Computed values

Within DFT (PBE), CSe2 (Ima2) (remark: doubtful: it includes the strain energy of another functional's geometry) is found to have a heat of formation of 0.76 eV per atom. Within MACE-MPA-0 (machine-learned potential), Ti₂CrSi₆ (#21) is found to have a heat of formation of -0.48 eV per atom. Ba2P (R-3m) was studied in PBE+D3(BJ), where its heat of formation equals -0.84 eV per atom. Within DFT (PBEsol), HfZr₂TiO₈ (#38) is found to have a heat of formation of -3.37 eV per atom. Within DFT (PBEsol), LaCu₂PS₂ (#139) is found to have a heat of formation of -0.46 eV per atom. Within revPBE, LaSb₂FeO₆ (#146) (remark: doubtful: it includes the strain energy of another functional's geometry) is found to have a heat of formation of -1.52 eV per atom. GeSi₂ (#8) was studied in PET-MAD-S 1.6 (machine-learned potential), where its heat of formation equals 0.00 eV per atom. ruthenium diboride (RuB₂) (#70) was studied in r²SCAN+D3(BJ)-ATM+SOC (remark: doubtful: it includes the strain energy of another functional's geometry), where its heat of formation equals -0.14 eV per atom. Within DFT (r2SCAN), In₂Ga₂P₂SbAs (#8) is found to have a heat of formation of -0.33 eV per atom. FePtMn₂ (#216) was studied in WC (remark: doubtful: it includes the strain energy of another functional's geometry), where its heat of formation equals 0.05 eV per atom. Cs2CoZn2O4 (C2/c) was studied in PBE+U, where its heat of formation equals -1.53 eV per atom. Within LAK, Sr₂HfTiO₆ (#25) (remark: doubtful: it includes the strain energy of another functional's geometry) is found to have a heat of formation of -3.61 eV per atom. Within WC, Pb5CdSe6 (C2/m) (remark: doubtful: it includes the strain energy of another functional's geometry) is found to have a heat of formation of -0.59 eV per atom. Ba2SrSO6 (Fm-3m) was studied in DFT (r2SCAN), where its heat of formation equals -2.41 eV per atom. Within DFT (PBE), MnGa2O4 (Fd-3m) (remark: not the ground state; doubtful: it includes the strain energy of another functional's geometry) is found to have a heat of formation of -1.75 eV per atom. Within RPBE, TaVN₂ (#187) (remark: doubtful: it includes the strain energy of another functional's geometry) is found to have a heat of formation of -0.94 eV per atom. Within PET-MAD-S 1.6+D3(BJ) (machine-learned potential), Ti3Pt3Ge2Si (C222) is found to have a heat of formation of -0.99 eV per atom. Within PET-MAD-S 1.6 (machine-learned potential), WMoGeSi3 (Cm) is found to have a heat of formation of -0.27 eV per atom. Within DFT (PBEsol), Ru₂CoPtSi₈ (#166) is found to have a heat of formation of -0.42 eV per atom. ordered TaSi₀.₇₅Ge₀.₂₅ (#47) was studied in AM05 (remark: doubtful: it includes the strain energy of another functional's geometry), where its heat of formation equals -0.28 eV per atom. Sr₂ScNbO₆ (#123) was studied in DFT-LDA (remark: doubtful: it includes the strain energy of another functional's geometry), where its heat of formation equals -3.56 eV per atom. Pt₆ZnSi (#123) was studied in DFT (PBEsol) (remark: doubtful: it includes the strain energy of another functional's geometry), where its heat of formation equals -0.41 eV per atom. Within DFT (r2SCAN), ordered Sn₀.₆₂₅Ge₀.₃₇₅ (#8) (ordered Cm structure with 38% unlike-atom pairs) is found to have a heat of formation of 0.10 eV per atom. Y₄Sb₂Te₃ (#215) was studied in r²SCAN+rVV10 (remark: doubtful: it includes the strain energy of another functional's geometry), where its heat of formation equals -0.93 eV per atom. ordered VS₁.₅Te₀.₅ (#156) was studied in rev-vdW-DF2, where its heat of formation equals -0.83 eV per atom. Within r²SCAN+D4, Ga₇CCl₁₂ (#148) (remark: doubtful: it includes the strain energy of another functional's geometry) is found to have a heat of formation of -0.78 eV per atom. Within BLYP, Sr₂YTaF₁₂ (#21) (remark: doubtful: it includes the strain energy of another functional's geometry) is found to have a heat of formation of -3.85 eV per atom. Within DFT (PBEsol), Zn2SSe (P3m1) (P3m1 order with 38% unlike pairs) is found to have a heat of formation of -0.73 eV per atom. HoMn₄Fe₂Al₆ (#71) was studied in DFT (PBE), where its heat of formation equals -0.29 eV per atom. Pt₃NiGe₂Si₂ (#6) was studied in DFT (PBE), where its heat of formation equals -0.52 eV per atom. ordered CdS₀.₅Te₀.₅ (#156) (ordered P3m1 structure with 12% unlike-atom pairs) was studied in PBE+D3(BJ), where its heat of formation equals -0.45 eV per atom. InGa2As3 (P3m1) was studied in PET-OMAD-S+D3(BJ) (machine-learned potential), where its heat of formation equals -0.20 eV per atom.